ZrBr2 (R-3): calculated and measured properties

### Lattice constant c
| source | value | notes |
|---|---|---|
| expt. | 9.287 Å | Zr6I12 type, X-ray powder diffraction |
| r2SCAN | 9.429 Å | calculated |

### Lattice constant a
| source | value | notes |
|---|---|---|
| expt. | 13.577 Å | Zr6I12 type, X-ray powder diffraction |
| r2SCAN | 13.67 Å | calculated |